DFT results

## Mo (space group Im-3m), Ru-N pair (Ru on Mo's site and interstitial N), 108-site supercell, 1.93 Å apart, sharing no host neighbours, N beside 5 Mo
r2SCAN results
shortest N-Mo distance: 1.98 Å